DFT-PBE gives Rh a K_0 of 258 GPa. When it is measured, the bulk modulus is 280 GPa (fcc, 298 K, annealed).
HSE06@PBE gives Al1 Ga5 N6 (P31m) (uniaxially strained by +2% along [11-20]) a computed minimum direct band gap of 3.193 eV.